V₃Se₄ (vanadium selenide) (C2/m, monoclinic); r²SCAN+rVV10; highest magnetic moment on any atom: 1.97 μ_B; μ_0M_s: 0.00 T; absolute value of the spin polarization at EF: 0.00 %; energy gain of the FM state over the most stable alternative spin configuration: -60 meV per magnetic atom
Ag₈Mg₃Ga₄WF₂₈ (Pm, monoclinic); DFT-r2SCAN; mass density: 5.60 g/cm^3; energy above the convex hull of competing phases: 131 meV per atom; cohesive energy per atom: 4.04 eV per atom